Calculated properties

[r²SCAN+rVV10] Hf monomer at a close-packed step on Pt(100) (remark: the adatom is metastable, as it's lower once it enters or rearranges the surface): distance to the closest Pt atom at the foot of the step = 2.56 Å, AIM atomic charge at the step's foot = 1.81 e, Hirshfeld spin moment, absolute value, at the step's foot = 0.00 Bohr magnetons